substitutional W on the Al site at the Σ3 (112)[11̄0] symmetric tilt grain boundary of CsCl-type NiAl, one impurity atom per 0.80 nm² by r²SCAN (remark: not checked against measurements) → segregation energy from a substitutional site in bulk NiAl (negative if bound) (most stable site) -0.15 eV